Computed values

Task: estimate the r²SCAN on HSE06 geometries result for Re on Mg's site in MgO (Fm-3m) (charge +1, spin 1, about D4h symmetry, nucleus: O with 1 Re at 2.06 Å and 5 Mg at 2.14 to 2.17 Å, 2.06 Å from the atom with the most spin, mean of 2 alike).
Answer: quadrupole coupling eQVzz/h of ¹⁷O -2.58 MHz and net spin on the atom (in its Voronoi cell) 0.128 electrons

Task: estimate the HSE06 hybrid DFT result for the Si_Hf-V_O associate in polar orthorhombic hafnium oxide (Pca2_1) (charge -1, spin 1/2, on the O site with 3 Hf at a mean 2.10 Å, about C1 symmetry, nucleus: O with 3 Hf at 2.02 to 2.09 Å, 3.05 Å from the atom with the most spin) (remark: the electron may be partly the host's own; the sign means little, as η is near 1).
Answer: quadrupole coupling eQVzz/h of ¹⁷O -0.88 MHz and field-gradient asymmetry η 0.90

Task: estimate the r²SCAN on HSE06 geometries result for the Y_Al-O_i associate in alpha-alumina (charge +2, spin 1, about C1 symmetry, nucleus: O with 3 Al at 1.80 to 1.89 Å and 1 Y at 2.21 Å, 2.16 Å from the atom with the most spin).
Answer: quadrupole coupling eQVzz/h of ¹⁷O 2.95 MHz and net spin on the atom (in its Voronoi cell) 0.226 electrons

Q: What does DD-PBE0 on HSE06 geometries give for Mn_Hf in zircon-type hafnium silicate (charge +2, spin 5/2, about Cs symmetry, nucleus: O with 1 Si at 1.66 Å, 1 Mn at 1.85 Å and 1 Hf at 2.21 Å, 1.85 Å from the atom with the most spin) (remark: the sign means little, as η is near 1)?
A: The quadrupole coupling eQVzz/h of ¹⁷O is 5.85 MHz.

Q: What does DD-PBE0 on HSE06 geometries give for Cd on Ga's site in beta-Ga2O3 (C2/m) (charge +1, spin 1, on the Ga site with 6 O at a mean 2.00 Å, about Cs symmetry, nucleus: O with 3 Ga at 1.89 to 2.13 Å and 1 Cd at 2.13 Å, 2.99 Å from the atom with the most spin) (remark: the sign means little, as η is near 1)?
A: The quadrupole coupling eQVzz/h of ¹⁷O is 3.50 MHz.

Task: estimate the r²SCAN on HSE06 geometries result for the La_Zr-Sc_Zr associate in m-zirconia (charge -1, spin 1/2, about C1 symmetry, nucleus: O with 3 Zr at 2.05 to 2.15 Å, 4.91 Å from the atom with the most spin) (remark: this charge is never the stable one).
Answer: quadrupole coupling eQVzz/h of ¹⁷O -0.43 MHz and net spin on the atom (in its Voronoi cell) 0.019 electrons

Task: estimate the r²SCAN on HSE06 geometries result for N on O's site next to Sc on Hf's site in HfZrO4 (Pc) (polar orthorhombic phase, Hf and Zr in alternate (001) planes, charge +1, spin 1/2, on the O site with 2 Hf and 1 Zr at a mean 2.11 Å, about C1 symmetry, nucleus: O with 1 N at 1.39 Å, 1 Hf at 2.20 Å, 1 Sc at 2.27 Å and 1 Zr at 2.44 Å, 1.39 Å from the atom with the most spin).
Answer: quadrupole coupling eQVzz/h of ¹⁷O -11.2 MHz and net spin on the atom (in its Voronoi cell) 0.129 electrons